[r2SCAN] orthorhombic Sn5MgCa in Cmmm, #65: V_zz(Ca) = 1.63 ×10²¹ V/m², asymmetry parameter of the electric field gradient at Ca = 0.26, Ca quadrupolar coupling magnitude = 1.61 MHz, highest-frequency Ca NQR line = 0.343 MHz, V_zz(Mg) = -0.71 ×10²¹ V/m², asymmetry parameter of the electric field gradient at Mg = 0.55
[r2SCAN] monoclinic Al3ZnSr3 in C2/m, #12: bulk modulus = 34 GPa
[r2SCAN] LaNi4Al8 in I4/mmm: real part of the dielectric constant at a wavelength of 633 nm = 2.2, Im(ε) at 633 nm = 18
[r2SCAN] orthorhombic Co6Zr5Mg in Immm, #71: elastic tensor component C11 = 227 GPa, elastic tensor component C12 = 76.2 GPa, elastic tensor component C13 = 85.1 GPa, elastic tensor component C22 = 229 GPa, elastic tensor component C23 = 78.7 GPa, elastic tensor component C33 = 224 GPa
[r2SCAN] SrBAsO5 in P3121: occupation n_2p per B atom = 1.1, mean energy of the filled boron 2p states measured from the valence band edge = -6.12 eV, occupation n_4s per As atom = 0.5, mean energy of the filled arsenic 4s states measured from the valence band edge = -9.06 eV, occupation n_4p per As atom = 1.2, mean energy of the filled arsenic 4p states measured from the valence band edge = -5.18 eV
[r2SCAN+rVV10] Tl3PrDy2Te6 in C2/m: nearest-neighbour bond length d(Dy–Te) = 3.08 Å, nearest-neighbour bond length d(Pr–Te) = 3.18 Å, nearest-neighbour bond length d(Tl–Te) = 3.39 Å
[r2SCAN] tetragonal FeCrCaC2 in I-4m2, #119: real part of the dielectric constant at a wavelength of 633 nm = 2.3, Im(ε) at 633 nm = 10
[r2SCAN] tetragonal Al6WNb in P4/mmm, #123: Al–Al nearest-neighbor distance = 2.70 Å, nearest-neighbour bond length d(Nb–Al) = 2.70 Å, nearest-neighbour bond length d(W–Al) = 2.70 Å
[r2SCAN] monoclinic GaIr2La2 in C2/c, #15: ⟨q_Bader⟩(La) = 1.41 e, ⟨q_Bader⟩(Ir) = -1.39 e, ⟨q_Bader⟩(Ga) = -0.04 e
[r2SCAN+rVV10] triclinic C9H15N3O in P-1, #2: V_zz(O) = -13.1 ×10²¹ V/m², asymmetry parameter of the electric field gradient at O = 0.67, O quadrupolar coupling magnitude = 8.13 MHz, highest-frequency O NQR line = 2.27 MHz
[r2SCAN+rVV10 shifted to the HSE06 gap] Mg7SBr12 in R-3: direct-transition absorption onset at α = 1 × 10⁴ cm⁻¹ = 5.17 eV, computed onset–gap separation (E_onset − E_gap) = 0.05 eV, direct-transition absorption onset at α = 10 × 10⁴ cm⁻¹ = 6.06 eV, absorption coefficient at 589 nm from direct transitions = 0.00 per μm, ideal solar cell efficiency η (thickness L = 0.5 μm, direct absorption) = 0.0 %
[r2SCAN+U] hexagonal W3InO9 in P6mm, #183: B = 190 GPa
[r2SCAN + SOC] C5H3AgO3 in P21/c: magnitude of the valence-band spin splitting = 0.00 meV, spin-splitting parameter α of the valence band = 0.00 eV Å, magnitude of the conduction-band spin splitting = 0.00 meV, conduction-band spin-splitting coefficient α = 0.00 eV Å
[r2SCAN] tetragonal ZnRu2Ta in P4/mmm, #123: average interband ε₂ between 800 and 2500 nm = 23
[r2SCAN] LiNpNSe in R-3m: effective hole mass parallel to the ab plane = 1.1 m0
[r2SCAN shifted to the HSE06 gap] trigonal YGdO2S in P3m1, #156: direct-transition absorption onset at α = 1 × 10⁴ cm⁻¹ = 4.62 eV, computed onset–gap separation (E_onset − E_gap) = 0.50 eV, direct-transition absorption onset at α = 10 × 10⁴ cm⁻¹ = 5.15 eV, absorption coefficient at 589 nm from direct transitions = 0.00 per μm, ideal solar cell efficiency η (thickness L = 0.5 μm, direct absorption) = 0.0 %